First-principles data

r2SCAN+rVV10 run on marcasite-type iron diselenide (Pnnm) finished: modulus of elasticity in shear (isotropic) = 105 GPa, orientation-averaged Young's modulus = 248 GPa, isotropic Poisson's ratio = 0.183, C11 = 254 GPa, C12 = 44.9 GPa, C13 = 86.6 GPa